Simulation summary

When an F atom (bonded to Al of the surface; one of 2 alike) of reacted NF3 (split into N (on Al) and 3 × F (on Al)) on bare Al(111) surface (coverage 0.91 per nm²) is calculated with RPBE ΔSCF on r2SCAN+rVV10 geometries (remark: its lab check passed, but had no case like this; other products may be lower), the core-level F 1s binding energy (from the Fermi level, calibrated to one measured line) is 684.28 eV. When an F atom (bonded to Mo, and to Si of the surface; one of 3 alike) of intact adsorbed MoF6 on adsorbate-free CoSi2(111) cut to expose an intact Si-Co-Si sandwich layer (coverage 0.91 per nm²) is calculated with PBEsol ΔSCF on r2SCAN+rVV10 geometries (remark: its lab check passed, but had no case like this; partly dissociated, with a bond stretched by over 18%; at best metastable, as a reacted form is lower), the core-level F 1s binding energy (from the Fermi level, calibrated to one measured line) is 685.75 eV. When an F atom (in F6W; bonded to W; one of 4 alike) of reacted WF6 (turned into F6OW (with O from the slab, on Al)) on (10-10) surface of AlN with one OH group bound to each outermost aluminum atom and one hydrogen atom to each outermost nitrogen atom (coverage 1.08 per nm²) is calculated with r2SCAN ΔSCF on r2SCAN+rVV10 geometries (remark: its lab check passed, but had no case like this; the surface is metastable, as it has a lower form; other products may be lower), the core-level F 1s binding energy (from the vacuum level of the adsorbate-free surface, calibrated to one measured line) is 690.43 eV. When an F atom (bonded to Zr of the surface) of reacted SF4 (split into F3S (on O and Zr) and F (on Zr)) on bare monoclinic ZrO2(-111) (coverage 0.75 per nm²) is calculated with r2SCAN ΔSCF on r2SCAN+rVV10 geometries (remark: its lab check passed, but had no case like this; other products may be lower), the core-level F 1s binding energy (from the vacuum level of the adsorbate-free surface, calibrated to one measured line) is 689.10 eV.